Simulation summary

compound & case & theory & shortest P-Ru distance from the solute [Å] & shortest P-Al distance from the solute [Å] & q$_{Bader}$ of the P solute [e] & volume of the Voronoi polyhedron around the P solute [Å3] \\
\hline
P in place of Ru at the Σ = 7 (321) symmetric tilt grain boundary (tilt axis [-111]) in CsCl-type RuAl & most stable site, one solute atom per 1.00 nm² & DFT (r2SCAN) & 2.48 & 2.51 & -1.31 & 13.3 \\